First-principles data

NiAl (CsCl prototype), Σ3 (112)[1-10] symmetric tilt grain boundary, Sn on Al site, most favorable segregation site, 1 solute per 0.80 nm²
functional: r2SCAN
shortest Sn-Ni distance from the solute: 2.54 Å
shortest Sn-Al distance from the solute: 2.95 Å
Bader charge of the Sn solute: 0.13 e
Voronoi cell volume of the Sn solute: 13.3 Å^3